[r2SCAN ΔSCF on r2SCAN+rVV10 geometries] pristine p(2×2)-reconstructed Ge(100) with buckled dimers, N atom (in C2H6N; bonded to 2 C, and to Ge of the surface) of the adsorbed product of the step ZrCp(NMe2)3 → Zr(C5H5)(NMe2)2* + NMe2*, coverage 0.78 per nm² (remark: not checked against measurements; the product may have lower forms): ΔEB(N 1s) referenced to the mean of 3 N atoms bonded to 2 C and Zr in gas-phase CpZr(NMe2)3 = -0.27 eV, initial-state part of the N 1s shift (relative to N bonded to 2 C and Zr in gaseous ZrCp(NMe2)3, a mean over 3 such atoms) = 1.29 eV, final-state (screening) part of the N 1s shift (relative to N bonded to 2 C and Zr in gaseous ZrCp(NMe2)3, a mean over 3 such atoms) = -1.56 eV